DFT results

Task: estimate the DD-RSH-CAM result for a V_{O} center in sodium dipotassium citrate (P-1, no. 2) (Wyckoff site 2i, x = 0.41, y = 0.09, z = 0.2) (remark: further charges may be stable).
Answer: charge-state transition level (+2/+1) referenced to the VBM 1.76 eV, charge-state transition level (+2/+1) under the CBM 7.55 eV, charge-state transition level (+1/0) referenced to the VBM 2.50 eV and charge-state transition level (+1/0) under the CBM 6.81 eV

Task: estimate the r2SCAN with HSE06 band edges result for a H_{i} center in Sr2ZnS3 (Pnma, no. 62).
Answer: charge-state transition level (+1/-1) referenced to the VBM 1.88 eV and charge-state transition level (+1/-1) under the CBM 1.49 eV

Q: What does DFT-HSE06 give for a Sb_{i} center in Sr3AlSb3 (Cmce, no. 64)?
A: The charge-state transition level (+1/-1) referenced to the VBM is 0.65 eV and the charge-state transition level (+1/-1) under the CBM is 0.37 eV.

Task: estimate the DFT-HSE06 result for Ge on Al's site in CuAlGeS4 (I-4).
Answer: charge-state transition level (+1/0) referenced to the VBM 2.06 eV, charge-state transition level (+1/0) under the CBM 0.91 eV, charge-state transition level (0/-1) referenced to the VBM 2.13 eV and charge-state transition level (0/-1) under the CBM 0.84 eV

Task: estimate the DFT-HSE06 result for a Mo_{Nb} center in niobium oxytrifluoride (Cmcm, no. 63) (remark: further charges may be stable).
Answer: charge-state transition level (+1/0) referenced to the VBM 3.30 eV and charge-state transition level (+1/0) under the CBM 0.74 eV

Q: What does DD-RSH-CAM give for O vacancy in La2Zr2O7 (C2/m) (site 2c at 0 0 0.5)?
A: The charge-state transition level (-1/-2) referenced to the VBM is 6.71 eV and the charge-state transition level (-1/-2) under the CBM is 0.49 eV.

Q: What does r2SCAN+rVV10 with HSE06 band edges give for a Hg_{S} center in MgHg2S3 (Imm2, no. 44) (Wyck. 4d, x/a = 0, y/b = 0.16, z/c = 0.25) (remark: From another starting structure this defect rearranged the whole cell, so a lower form exists, its energies are upper limits, and its levels may be wrong)?
A: The charge-state transition level (+2/0) referenced to the VBM is 1.39 eV and the charge-state transition level (+2/0) under the CBM is 0.15 eV.

Task: estimate the DFT-HSE06 result for a Co_{Pb} center in beta-lead(II) oxide (Pbcm, no. 57).
Answer: charge-state transition level (+2/+1) referenced to the VBM 0.18 eV, charge-state transition level (+2/+1) under the CBM 2.78 eV, charge-state transition level (+1/0) referenced to the VBM 1.23 eV and charge-state transition level (+1/0) under the CBM 1.73 eV